DFT results

Within r2SCAN on HSE06 geometries, a N interstitial paired with substitutional Zr on the Al site (N_{i}–Zr_{Al}) in 2H-AlN (charge -1, spin 1/2, about C1 symmetry, nucleus: Zr with 5 N at 2.04 to 2.13 Å, part of the defect, 2.04 Å from the atom with the most spin) (remark: this charge is never the stable one) is found to have a ⁹¹Zr quadrupole coupling constant CQ of -47.4 MHz and a local spin population from Voronoi analysis of -0.006 electrons.

the bimolecular gas-phase exchange WBr5 + SiH(CH3)3 → WHBr4 + SiBr(CH3)3 was studied in transition-state theory with Eckart tunneling on r2SCAN-D4//ωB97X-D3(BJ) (remark: not checked against measurements; strong spin-orbit coupling is left out), where its common logarithm of the high-pressure limiting rate coefficient in cm³ molecule⁻¹ s⁻¹ at 100 °C equals -19.6, its common logarithm of the high-pressure limiting rate coefficient in cm³ molecule⁻¹ s⁻¹ at 200 °C equals -18.7, its common logarithm of the high-pressure limiting rate coefficient in cm³ molecule⁻¹ s⁻¹ at 300 °C equals -18.2 and its common logarithm of the high-pressure limiting rate coefficient in cm³ molecule⁻¹ s⁻¹ at 400 °C equals -17.8.

The band of the bend of SiH bonded to Ge and two Si (2 modes per cell) at the reacting site after the step Ge2H6(g) → Ge2H5* + H* (at the two atoms of one dimer (bare Si and bare Ge)) on otherwise H-covered Si(001)-2×1 (2.4 nm² cell) was studied in r2SCAN+rVV10 (remark: the product may have lower forms), where its intensity-weighted average harmonic wavenumber equals 624 1/cm and its harmonic frequency with H replaced by D equals 464 1/cm.

Within PBEsol ΔSCF on r2SCAN+rVV10 geometries, a C atom (bonded to H, 2 C and Ru; one of 6 alike) of intact adsorbed Ru(EtCp)2 on clean β-Si3N4(0001) surface (coverage 0.67 × 10¹⁴ cm⁻²) (remark: not checked against measurements; the surface is metastable, as it has a lower form; partly dissociated, with a bond stretched by over 18%) is found to have a core-level C 1s binding-energy shift (relative to C bonded to H, 2 C and Ru in gaseous Ru(EtCp)2, a mean over 6 such atoms) of 0.39 eV.

Substitutional Ir on the Si site (Ir_{Si}) in 4H-SiC (P63mc) (4H polytype, charge -1, spin 1, on the hexagonal site of Si, about Cs symmetry, nucleus: Si with 4 C at 1.84 to 1.89 Å, 3.12 Å from the atom with the most spin) was studied in HSE06 (remark: the ground state is unsure), where its local spin population from Voronoi analysis equals 0.024 electrons, its spin-up minus spin-down s occupation in the atom's PAW sphere equals 0.003 electrons, its Np↑ − Np↓ in the atom's PAW sphere equals 0.005 electrons and its d-projected spin magnetization within the atom's PAW sphere equals 0.006 electrons.

Within RPBE, a single Fe adatom on Pt(100) (remark: the same calculation in r2SCAN+rVV10 missed its lab check on barriers) is found to have a lowest hopping diffusion barrier of 1.103 eV and a barrier for replacement of a surface-layer atom by the adatom (exchange process) of 0.492 eV.

Within ωB97M-V//ωB97X-D3(BJ), the product complex of the gas-phase protolysis InCp + HCl → InCl + CpH (singlet spin state) (remark: not checked against measurements) is found to have a ΔH(298 K) relative to separated reactants of -60.3 kJ mol⁻¹.

Within PBEsol on r2SCAN+rVV10 geometries, Ce_Zn at the 180° domain wall parallel to (21-30) in hexagonal wurtzite ZnO (IDB* inversion domain boundary, kinks every 2½ unit cells, wall step by motion of these kinks, defect charge +2, 1 defect per 89 Å² of wall) (remark: not checked against measurements; one structure has almost no gap; uncorrected for its images' field, which can attract the wall) is found to have a barrier to the wall stepping through the defect in the more favourable direction of 0.075 eV, an activation energy of the single wall step that crosses the defect, taken in the harder direction of 0.076 eV, an overall activation energy for the domain wall to cross the defect, easier direction of 0.753 eV and an Ea for domain-wall motion past the defect (overall, hard direction) of 0.757 eV.